DFT results

ωB97M-V//r²SCAN+rVV10 predicts that the reaction C2H5S2* → C2H4S + S* + H* at a full inhibitor layer of 1,2-ethanedithiol (bound by ethanedithiol + OH* → C2H5S2* + H2O; 3.3 per nm²) on amorphous HfO2 with 6.7 OH/nm² (slab cell with a surface area of 1.19 nm²) (remark: r2SCAN+rVV10 missed its lab check on layers' densities and losses; one patch of a glass that a learned potential made) has an activation barrier of 2.67 eV, a reaction energy (to the adsorbed products) of 1.20 eV, a reaction energy (to the separated products) of 1.96 eV and a desorption energy of the gaseous product of 0.76 eV.